compound, case, functional, remark, result
Y at the Σ7 (321)[-111] symmetric tilt grain boundary in bcc Mo, one solute atom per 0.93 nm², GGA-PBEsol, the same calculation in r2SCAN missed its lab check, segregation energy from a substitutional site in bulk Mo (negative if bound) (most stable site) -1.72 eV
Hf segregant at the N-terminated Mo(110)/TiN(111) coincidence interface, "area per solute 0.98 nm², supercell with 14:13 surface cells, rotation angle 0.8°, in-plane strains in TiN of 0.2% and -2.7%", GGA-PBEsol, "not checked against measurements; an idealized interface, with no sites tried inside the TiN", segregation energy from a substitutional site in bulk Mo (negative if bound) (most stable site) -1.22 eV
Ru at the Mo(110)/TaN(0001) coincidence interface with N-terminated WC-type TaN, "substituting on the most open Mo site, one solute atom per 1.05 nm², matched at 15:14 surface cells, rotated by 0.4°, TaN strained by 1.4% and -0.7%", r²SCAN, "not checked against measurements; an idealized interface, with no sites tried inside the TaN", segregation energy from a substitutional site in bulk Mo (negative if bound) -0.36 eV
Hf at the coincidence interface of Mo(110) with Al-terminated α-Al2O3(0001), "one solute atom per 0.77 nm², matched at 11:4 surface cells, rotated by 7.1°, Al2O3 strained by 2.4% and -3.9%", GGA-PBEsol, "not checked against measurements; an idealized interface, with no sites tried inside the Al2O3; the cell's two interfaces act on each other across the thin layer", segregation energy from a substitutional site in bulk Mo (negative if bound) (most stable site) -1.74 eV
Co at the coincidence interface of Mo(110) with Ti(0001), "one solute atom per 1.05 nm², matched at 15:14 surface cells, rotated by 0.4°, Ti strained by 1.4% and -0.6%", RPBE, "not checked against measurements; an idealized interface, with no sites tried inside the Ti; the partner has distorted", segregation energy from a substitutional site in bulk Mo (negative if bound) (most stable site) -1.79 eV
Ag at the coincidence interface of Mo(110) with bcc Ta(110), "substituting on the most open Mo site, one solute atom per 0.63 nm², matched at 9:8 surface cells, rotated by 19.5°, Ta strained by 1.1% and 1.1%", r²SCAN, "not checked against measurements; an idealized interface, with no sites tried inside the Ta; an atom of the conductor has entered the other material", segregation energy from a substitutional site in bulk Mo (negative if bound) -0.60 eV